Compound, Symmetry, Functional, Magnetization M [μ_B/atom], measured
tetragonal MgTi2Ir5B2, P4/mbm, DFT (r2SCAN), 0.00, -
tetragonal Fe2NiGaN, P4/mmm, DFT (r2SCAN), 0.00, -
Rh2FeSi, Cmcm, DFT (r2SCAN), 1.01, -
AgCrOF4, P-1, r²SCAN+U, 0.14, -
monoclinic Na2NpTi2S6, C2/m, DFT (r2SCAN), 0.45, -
orthorhombic ScZrP, Pnma, DFT (r2SCAN), 0.05, -
Co2VAl, Fm-3m, DFT (r2SCAN), 0.50, saturation moment per atom = 0.46 μB (L2_1)
tetragonal ScMg5Pd4, P4/mmm, DFT (r2SCAN), 0.00, -